{"formula": "H2 K2 O5 Ru1", "sg": "P2_12_12_1, orthorhombic", "xc": "r²SCAN", "hole mass (along b) [m_e]": 20}
{"formula": "KInP2S7", "sg": "C2", "xc": "r²SCAN", "electron mass (along b) [m_e]": 1.2, "electron mass (at 17° from the normal to the bc plane) [m_e]": 2.2, "electron mass (at 17° from c) [m_e]": 10}
{"formula": "Sc5CS4", "sg": "I4/mmm", "xc": "r²SCAN", "interband ε2 (3 eV)": 4.7, "interband ε2 (5 eV)": 6.6}
{"formula": "strontium gadolinium cobalt oxide SrGdCoO4", "sg": "I4mm, tetragonal", "xc": "r²SCAN+U", "nearest neighbours (Co–O) [Å]": 1.89, "nearest neighbours (Gd–O) [Å]": 2.30, "nearest neighbours (Sr–O) [Å]": 2.38}
{"formula": "V4Rh3Pt2", "sg": "C2/m", "xc": "r²SCAN", "theoretical band gap [eV]": 0.00}
{"formula": "Cu-Ag-Zn compound CuAg2Zn4", "sg": "C2/m, monoclinic", "xc": "r²SCAN", "absorption of a small sphere in water (400 to 700 nm) [μm²/μm³]": 12, "absorption of a small sphere in water (700 to 1350 nm) [μm²/μm³]": 2.3}
{"formula": "C10H12S3", "sg": "C2/m", "xc": "r²SCAN+rVV10", "energy above hull [meV/atom]": 96, "cohesive energy [eV/atom]": 4.63, "density [g/cm³]": 1.51}
{"formula": "francium strontium bismuth antimonide Fr2Sr2BiSb", "sg": "P4mm, tetragonal", "case": "121Sb Mössbauer resonance", "xc": "r²SCAN+rVV10", "isomer shift against InSb (Sb) [mm/s]": 1.12, "quadrupole coupling (Sb) [mm/s]": -1.60, "field gradient Vzz (Sb) [×10²¹ V/m²]": 3.66, "field gradient's asymmetry (Sb)": 0.00}
{"formula": "Mn1 O6 Te1 Zn2", "sg": "C2/c, monoclinic", "xc": "r²SCAN+U", "energy of formation [eV/atom]": -1.63}
{"formula": "Y-Ag-Zn compound Y5AgZn2", "sg": "I4/mcm, tetragonal", "xc": "r²SCAN", "colour CIELAB (L*)": 82, "colour CIELAB (a*)": 1, "colour CIELAB (b*)": 12, "colour CIELAB (C*)": 12}
{"formula": "Gd4CoAt5", "sg": "P-1", "xc": "r²SCAN+rVV10", "volume [Å³/atom]": 35.8}
{"formula": "Ta4WRu", "sg": "P4/mmm", "xc": "r²SCAN", "remark": "metallic, and in good metals electrons carry most of the heat", "electronic thermal conductivity by Wiedemann Franz at 300 K [W/(m K)]": 65, "bulk over shear modulus": 2.65, "longitudinal sound speed [km/s]": 4.71, "transverse sound speed [km/s]": 2.36, "mean sound speed [km/s]": 2.64, "Debye temperature [K]": 307, "minimum lattice thermal conductivity [W/(m K)]": 0.80}